DFT results

PbCd3S4 [Pm], neutral Cd vacancy (site 1 of 3), 32-atom cell, from the pure elements / DFT-LDA (remark: doubtful: it includes the strain energy of another functional's geometry) / defect formation energy: 3.11 eV
Sn6GeSi9 [Cm], Pb substituting for Si (site 8 of 9), 1 in 27 / PBEsol+D3(BJ) (remark: doubtful: it includes the strain energy of another functional's geometry) / substitution energy: 0.49 eV
Rb4CsBr5 [Immm], potassium on the rubidium site (site 2 of 2), site fraction 1/12 / HSE06 hybrid DFT (remark: doubtful: it includes the strain energy of another functional's geometry) / substitution energy: 0.06 eV
MgCu2SiS4 [Pmn21], Lu substituting for Mg, 1 in 4 / WC (remark: doubtful: it includes the strain energy of another functional's geometry) / substitution energy: 0.36 eV
Co2La2Mg [C2/m] / DFT (PBEsol) (remark: doubtful: it relaxed to a cell whose proportions differ from the given one's by over 8%) / energy of formation: -0.03 eV per atom
CdZn4Te5 [Cm], neutral Te vacancy (site 2 of 5), 30-atom cell, from the pure elements / HSE06 hybrid DFT (remark: doubtful: it includes the strain energy of another functional's geometry) / defect formation energy: 2.60 eV
HfSn3S3Se5 [P3m1], Cl substituting for S (site 3 of 3), 1 in 9 / r2SCAN+D3(BJ) (remark: doubtful: it includes the strain energy of another functional's geometry) / substitution energy: -0.16 eV
MoSeTe [P63mc], isolated sheet, 2L / HSE06 hybrid DFT (remark: doubtful) / electron affinity: 4.84 eV
Ca3PdGa3Ge2 [P31m], Si substituting for Ge, 1 in 6 / DFT (PBEsol) / substitution energy: 0.32 eV
InY2LaO [P4/mmm], neutral missing oxygen atom, 30 atoms per supercell, pure elements as reference / r2SCAN meta-GGA / defect formation energy: 6.72 eV
Al2AuZr2 [P4/mbm], (1 0 0) facet, 13.1 Å thick / DFT (PBEsol) / density of states within about 0.2 eV of the Fermi level: 0.619 states/eV per atom
KPbP [P63mc], (11-20) surface, 8.3 Å film / HISS / electron affinity: 2.46 eV
Y2Hf3Zn2 [R3m], Hg substituting for Zn (next to 4 Hf, 4 Y and 3 Zn), 1 in 8 / HISS / density of states within about 0.4 eV of the Fermi level: 0.523 states/eV per atom
ZrScN2 [P4/mmm], (1 1 0) facet, 11.3 Å thick / DFT-LDA / density of states within about 0.2 eV of the Fermi level: 0.291 states/eV per atom
LaIr3Pt2 [P6/mmm] / BEEF-vdW / density of states within about 0.4 eV of the Fermi level: 0.844 states/eV per atom
Ru2HoSi2 [I4/mmm], (1 0 0) facet, 4.1 Å thick / optPBE-vdW / net moment: 0.70 μB per atom
Al2IrRu3Ti2 [P4/mmm], neutral ruthenium on the titanium site, 32 atoms per supercell, pure elements as reference / r2SCAN meta-GGA / defect formation energy: 2.75 eV
GaNbMg14 [P-6m2], neutral oxygen interstitial, 32 atoms per supercell, pure elements as reference / HSE06 hybrid DFT (remark: doubtful: it includes the strain energy of another functional's geometry) / defect formation energy: -4.30 eV
δ-phase Zr3Y4O12 / DFT (PBEsol) / volume: 12.7 Å³ per atom
SnPbSe2 [P4/nmm], (0 0 1) facet, 12.1 Å thick / mBEEF (remark: doubtful: it includes the strain energy of another functional's geometry) / surface energy: 0.11 J/m²
CdCaK2Sb2 [P-4m2], zinc on the cadmium site, site fraction 1/4 / r2SCAN meta-GGA / lattice constant a: 4.965 Å / lattice constant c: 8.371 Å / mean distance from the doped site to its 4 nearest neighbours: 2.967 Å / change in volume per atom: -1.106 %
KAs [P212121], (0 0 1) facet, 17.3 Å thick / mTASK / ionization potential: 1.25 eV
BaCoTe2O8 [C2/m] / mTASK / largest spin moment on one atom: 2.818 μB
GaIn4P4As [Imm2], (1 0 0) facet, 8.2 Å thick / DFT-LDA (remark: doubtful: it includes the strain energy of another functional's geometry) / surface energy: 0.75 J/m²